Co2AgCu [P4mm]; DFT (PBE); electronic density of states near the Fermi level (within about 0.2 eV): 0.742 states/eV per atom; mean Fermi velocity ⟨vF⟩: 3.672 10⁵ m/s; spin polarization near the Fermi level: -57.15 %; largest local magnetic moment (spin contribution): 1.702 μB
CsCl-type LiAg (110) surface [Pm-3m, cubic], 9.0 Å thick layer; DFT (PBE); electronic density of states near the Fermi level (within about 0.2 eV): 0.323 states/eV per atom
trigonal germanium diselenide [P-3m1, trigonal]; SCAN; electronic density of states near the Fermi level (within about 0.2 eV): 0.207 states/eV per atom; mean Fermi velocity ⟨vF⟩: 3.030 10⁵ m/s
tetragonal TiAu2 (001) surface [I4/mmm, tetragonal], 12.7 Å thick layer; WC; electronic density of states near the Fermi level (within about 0.2 eV): 1.030 states/eV per atom; spin polarization near the Fermi level: 14.85 %; largest local magnetic moment (spin contribution): 0.363 μB
NaCl-type yttrium monoselenide (001) surface, 14.2 Å thick layer; optB86b-vdW; electronic density of states near the Fermi level (within about 0.2 eV): 0.447 states/eV per atom
WVS4 [C2/m], sheet, 4 layers; optB88-vdW; electronic density of states near the Fermi level (within about 0.2 eV): 0.497 states/eV per atom
orthorhombic CoPtNi (010) surface [Imm2, orthorhombic], 9.1 Å thick layer; vdW-DF-cx; electronic density of states near the Fermi level (within about 0.2 eV): 1.339 states/eV per atom; spin polarization near the Fermi level: -67.15 %; largest local magnetic moment (spin contribution): 1.949 μB
monoclinic ordered PdGe0.5Si0.5 (001) surface [P21, monoclinic], 10.7 Å thick layer; DFT (PBE) (remark: doubtful: the cells may differ in a second way, such as a distortion that only some of them made, so their differences needn't come from the stated change); electronic density of states near the Fermi level (within about 0.2 eV): 0.291 states/eV per atom
hexagonal close-packed palladium (10-10) surface, 18.8 Å thick layer; DFT (PBEsol); electronic density of states near the Fermi level (within about 0.2 eV): 2.226 states/eV per atom
tetragonal ordered Al0.5Ga0.5As (110) surface [P4/mmm, tetragonal], 13.4 Å thick layer; SCAN; electronic density of states near the Fermi level (within about 0.2 eV): 0.550 states/eV per atom
tetragonal PtNiCuAl3 (110) surface [P4mm, tetragonal], 8.4 Å thick layer; r2SCAN meta-GGA; electronic density of states near the Fermi level (within about 0.2 eV): 0.323 states/eV per atom
NiAs-type vanadium phosphide (11-20) surface, 11.0 Å thick layer; DFT (PBE); electronic density of states near the Fermi level (within about 0.2 eV): 0.896 states/eV per atom
rock-salt titanium mononitride (110) surface [Fm-3m, cubic], 13.4 Å thick layer; DFT (PBEsol); electronic density of states near the Fermi level (within about 0.2 eV): 0.417 states/eV per atom
trigonal ordered Ta0.5Nb0.5N (10-10) surface [P-3m1, trigonal], 5.1 Å thick layer; DFT (PBEsol); electronic density of states near the Fermi level (within about 0.2 eV): 0.627 states/eV per atom
metallic lead, (0001) film, thickness of about 15 Å, with substitution of the outermost Pb by Sb; DFT (PBE); electronic density of states near the Fermi level (within about 0.2 eV): 0.628 states/eV per atom
Ag2In5 [C2/m], (100) surface, 10.0 Å film; DFT (PBE) (remark: doubtful: the cells may differ in a second way, such as a distortion that only some of them made, so their differences needn't come from the stated change); electronic density of states near the Fermi level (within about 0.2 eV): 0.431 states/eV per atom
WMoSi4, (100) film, about 8 Å thick ({001} on the underlying tetragonal axes); r2SCAN meta-GGA; electronic density of states near the Fermi level (within about 0.2 eV): 0.415 states/eV per atom
rhombohedral AgCuAl2 (11-20) surface [R3m, rhombohedral], 7.2 Å thick layer; vdW-DF; electronic density of states near the Fermi level (within about 0.2 eV): 0.315 states/eV per atom
hexagonal YAuGe [P63mc, hexagonal]; DFT (PBE) (remark: doubtful); electronic density of states near the Fermi level (within about 0.2 eV): 0.147 states/eV per atom
L10 NiFe (110) surface, 8.7 Å thick layer; DFT (PBE); electronic density of states near the Fermi level (within about 0.2 eV): 0.856 states/eV per atom; largest local magnetic moment (spin contribution): 2.974 μB
tetragonal MnCo2Pd (110) surface [P4mm, tetragonal], 3.9 Å thick layer; DFT (PBE); electronic density of states near the Fermi level (within about 0.2 eV): 1.169 states/eV per atom; spin polarization near the Fermi level: -65.85 %; largest local magnetic moment (spin contribution): 3.825 μB
monoclinic Ta2WS6 [Cm, monoclinic], sheet, 2 monolayers; DFT (PBEsol); electronic density of states near the Fermi level (within about 0.2 eV): 0.525 states/eV per atom
orthorhombic PtNiSi2 (010) surface [Pmc21, orthorhombic], 11.7 Å thick layer; DFT (PBE); electronic density of states near the Fermi level (within about 0.2 eV): 0.520 states/eV per atom
monoclinic Mg3CuCl8 [P2/m, monoclinic], sheet, 2 monolayers; PBE+D3(BJ); electronic density of states near the Fermi level (within about 0.2 eV): 0.421 states/eV per atom; spin polarization near the Fermi level: -99.70 %; largest local magnetic moment (spin contribution): 0.528 μB
tetragonal ferrous selenide [P4/nmm, tetragonal], sheet, 1-layer; DFT (PBEsol) (remark: doubtful); electronic density of states near the Fermi level (within about 0.2 eV): 0.721 states/eV per atom
MnCo2 [P-3m1], (0001) surface, 11.9 Å film; DFT (PBE) (remark: doubtful); electronic density of states near the Fermi level (within about 0.2 eV): 1.659 states/eV per atom
MgSc2V2Cd [Cmmm]; DFT (PBEsol); electronic density of states near the Fermi level (within about 0.2 eV): 0.696 states/eV per atom
CoPt2NiSi2 [R3m]; DFT-LDA; electronic density of states near the Fermi level (within about 0.2 eV): 0.351 states/eV per atom
L10 AuAg (110) surface [P4/mmm, tetragonal], 6.2 Å thick layer; DFT (PBE); electronic density of states near the Fermi level (within about 0.2 eV): 0.312 states/eV per atom
orthorhombic W2Mo (110) surface [Cmme, orthorhombic], 5.1 Å thick layer; DFT (PBE); electronic density of states near the Fermi level (within about 0.2 eV): 1.029 states/eV per atom
rhombohedral MnCoS2 [R-3m, rhombohedral]; DFT-LDA; electronic density of states near the Fermi level (within about 0.2 eV): 0.847 states/eV per atom; mean Fermi velocity ⟨vF⟩: 2.833 10⁵ m/s; spin polarization near the Fermi level: -44.11 %; largest local magnetic moment (spin contribution): 3.756 μB
hcp metallic rhodium (0001) surface, 10.8 Å thick layer; WC; electronic density of states near the Fermi level (within about 0.2 eV): 1.661 states/eV per atom